We ran r2SCAN on TlAsTeO6 (P312) and found that its field gradient Vzz (Te) is 4.46 ×10²¹ V/m², its field gradient's asymmetry (Te) is 0.00, its field gradient Vzz (O) is -11.8 ×10²¹ V/m², its field gradient's asymmetry (O) is 0.96, its quadrupole coupling size (O) is 7.32 MHz and its highest NQR line (O) is 1.95 MHz.
We ran r2SCAN on iron diboride (Pnma) and found that its field gradient Vzz (Fe) is -1.60 ×10²¹ V/m², its field gradient's asymmetry (Fe) is 0.81, its field gradient Vzz (B) is -0.80 ×10²¹ V/m², its field gradient's asymmetry (B) is 0.19, its quadrupole coupling size (B) is 0.786 MHz and its highest NQR line (B) is 0.396 MHz.
We ran r²SCAN+rVV10 on K₃BrCl₂ (P3̄m1) and found that its field gradient Vzz (Br) is 1.65 ×10²¹ V/m², its field gradient's asymmetry (Br) is 0.00, its quadrupole coupling size (Br) is 12.3 MHz, its highest NQR line (Br) is 6.17 MHz, its field gradient Vzz (Cl) is -0.30 ×10²¹ V/m² and its field gradient's asymmetry (Cl) is 0.00.
When TiTa₃N₄ (Pm3̄m) is calculated with r2SCAN, the field gradient Vzz (Ti) is 0.00 ×10²¹ V/m², the field gradient Vzz (Ta) is 2.03 ×10²¹ V/m², the field gradient's asymmetry (Ta) is 0.00, the quadrupole coupling size (Ta) is 156 MHz and the highest NQR line (Ta) is 33.4 MHz.
When SnBi₃ (Pmm2) is calculated with r²SCAN+rVV10, the field gradient Vzz (Sn) is 4.38 ×10²¹ V/m² and the field gradient's asymmetry (Sn) is 0.43.
We ran r2SCAN on Ca₂Ni₃AgSb₄ (P4̄m2) and found that its field gradient Vzz (Ca) is 0.74 ×10²¹ V/m², its field gradient's asymmetry (Ca) is 0.40, its quadrupole coupling size (Ca) is 0.729 MHz, its highest NQR line (Ca) is 0.154 MHz, its field gradient Vzz (Ag) is -0.73 ×10²¹ V/m² and its field gradient's asymmetry (Ag) is 0.00.
We ran r²SCAN+rVV10 on C₃₄H₂₂N₂S₆ (P1̄) and found that its field gradient Vzz (N) is -5.63 ×10²¹ V/m², its field gradient's asymmetry (N) is 0.17, its quadrupole coupling size (N) is 2.78 MHz and its highest NQR line (N) is 2.20 MHz.
When RbLi₂Br₂Cl (Cmcm) is calculated with r²SCAN+rVV10, the field gradient Vzz (Cl) is -2.24 ×10²¹ V/m², the field gradient's asymmetry (Cl) is 0.39, the quadrupole coupling size (Cl) is 4.43 MHz and the highest NQR line (Cl) is 2.27 MHz.